First-principles data

When the reaction CH3OH* → CH3* + OH* on Ir(211) precovered with 1.6 (EtCp) per nm² (slab cell with a surface area of 1.82 nm²) is calculated with optB88-vdW//rev-vdW-DF2 (remark: the same calculation in rev-vdW-DF2 missed its lab check on clean surfaces' barriers; the clean surface's cell may differ in width), the energy of the transition state less that on the clean surface, both relative to the gas is 0.04 eV.

We ran DD-r²SCAN on the oxygen self-interstitial in ZnO (μ_tot(q = +1) = 1 μB, μ_tot(q = 0) = 0 μB) (remark: such barriers missed their lab check, and real ones can be far lower) and found that its classical capture barrier from the configuration-coordinate curves (electron capture at charge +1) is 0.14 eV, its Marcus capture barrier (electron capture at charge +1) is 0.25 eV, its classical capture barrier from the configuration-coordinate curves (hole capture at charge 0) is 0.00 eV and its Marcus capture barrier (hole capture at charge 0) is 0.01 eV.